Computed values

Ni2AgKF6 [Fm-3m, No. 225] by r2SCAN+U => largest atomic magnetic moment 1.73 μB, μ_0M 0.00 T, FM stabilisation energy against the most favourable competing order -77 meV per magnetic atom
ordered Hg0.5Zn0.5S [I-42d, No. 122] by DFT-HSE06 => theoretical bandgap energy 1.7 eV
LuBiO3 [Cmc21] by r2SCANh => formation energy -2.5 eV atom⁻¹
KGeTaO5 [Pna21, No. 33] by HSEsol => theoretical minimum direct band gap 5.77 eV, volumetric mass density 5.08 g/cc, energy above the lowest-energy combination of other phases -2 meV atom⁻¹
KSb2 [C2/m, No. 12] by HSEsol => average volume per atom 34 A^3/atom
CsAu2As [Pnma] by DFT-HSE06 => theoretical bandgap energy 2.1 eV
Fe8N7 [F-43m] by DFT-r2SCAN => volumetric mass density 5.11 g/cc, E_coh 4.75 eV atom⁻¹, density of states at the Fermi level 0.174 per eV per atom
FeLi2O3 [C2/m, No. 12], double counting: following, kelvin: 600 by PBEsol+DMFT at 600 K => magnetic-ion contribution to the states at the poorer edge of that gap 45 %